Sn3AlZn4Sr2 in P-4m2, No. 115 | r2SCAN | Sr-4d N(EF) per eV per Sr atom: 0.22 | Zn-3d N(EF) per eV per Zn atom: 0.009 | Al-3p N(EF) per eV per Al atom: 0.34 | Sn-5s N(EF) per eV per Sn atom: 0.030 | Sn-5p N(EF) per eV per Sn atom: 0.27
Sc3YTe6 in P21/m, No. 11 | r2SCAN+rVV10 shifted to the HSE06 gap | long-wavelength index of refraction: 3.45 | ε_inf: 11.9 | index of refraction at 589 nm: 4.21 | long-wavelength Δn: 0.047 | birefringence Δn at 589 nm: 0.605 | direct absorption edge (α = 1 μm⁻¹): 1.06 eV
YAg2Al5 in Immm | r2SCAN | electron occupation of the 4d subshell per yttrium atom: 2.1 | EF-referenced center of mass of the occupied Y 4d partial DOS: -2.48 eV | electron occupation of the 4d subshell per silver atom: 9.7 | EF-referenced center of mass of the occupied Ag 4d partial DOS: -6.55 eV | electron occupation of the 3p subshell per aluminum atom: 2.3 | EF-referenced center of mass of the occupied Al 3p partial DOS: -3.91 eV
SnSb4Se7 in P21/m, No. 11 | r2SCAN+rVV10 shifted to the HSE06 gap | calculated optical absorption onset relative to Eg: 0.43 eV | direct absorption edge (α = 10 μm⁻¹): 1.79 eV | optical absorption coefficient for vertical transitions at a wavelength of 589 nm: 33 per μm | η_max of an ideal 0.5 μm thick solar cell (direct transitions only): 16.9 %
GaBiGeO5 in C2/c, No. 15 | r2SCAN | average partial charge on bismuth by Bader partitioning: 2.03 e | average partial charge on gallium by Bader partitioning: 2.05 e | average partial charge on germanium by Bader partitioning: 2.43 e | average partial charge on oxygen by Bader partitioning: -1.30 e
Ca2In8Al in P4/mmm | r2SCAN | single-crystal elastic constant C11: 65.1 GPa | single-crystal elastic constant C12: 27.4 GPa | single-crystal elastic constant C13: 37.6 GPa | single-crystal elastic constant C33: 56.7 GPa | single-crystal elastic constant C44: 14.3 GPa | single-crystal elastic constant C66: 15.6 GPa
GaIrYCa in Amm2, No. 38 | r2SCAN | interband contribution to ε2 at 3 eV: 9.8 | interband contribution to ε2 at 5 eV: 4.9
CoRb2Se2 in Ibam, No. 72 | r2SCAN+rVV10 | me* along c: 4.1 m0